Computed values

With r2SCAN+rVV10, we obtain for Cs3Co2Fe2O8 (P-4) an E_f of -1.61 eV atom⁻¹.
Calculations on Tl2GeS3 (P-1) with r2SCAN meta-GGA yield an ε_elec from r2SCAN of 6.87.
Calculations on CsUO3Br (P21/m) with r2SCAN meta-GGA yield a K0 of 24 GPa.
With PBE0, we obtain for Ruddlesden-Popper Sr2HfO4 (I4/mmm) a calculated min. direct gap of 6.19 eV, a mass per unit volume of 6.51 g/cm3 and an energy relative to competing phases of 25 meV atom⁻¹.
With r2SCAN meta-GGA, we obtain for Cr3Ni (P4/mmm) a net magnetization of 1.00 μB/atom.
Calculations on ArCrI3 (P63/mmc) with DFT (PBE) yield an E_f of -0.34 eV atom⁻¹.
With r2SCAN meta-GGA, we obtain for CuMoO4 (P-1) a mass per unit volume of 3.85 g/cm3, an energy relative to competing phases of 27 meV atom⁻¹ and an atomisation energy per atom of 5.10 eV atom⁻¹.
With r2SCAN linear response, mean field, we obtain for CuCdO2 (Pmma) a linear-response MFA antiferromagnetic transition temperature T_N of 405 K.